First-principles data

[rev-vdW-DF2] Mo((CH3)3CN)2(CH3NCH2)(N(CH3)2) adsorbed on Si-terminated hexagonal MoSi2(10-11): nearest surface Si distance from adsorbate Mo = 2.90 angstrom, d_min(Mo_ads-Mo_surf) = 3.02 angstrom, nearest surface Si distance from adsorbate C = 1.91 angstrom, nearest surface Si distance from adsorbate N = 1.86 angstrom, longest Mo–N bond in the adsorbed species = 2.28 angstrom, longest C–N bond in the adsorbed species = 1.57 angstrom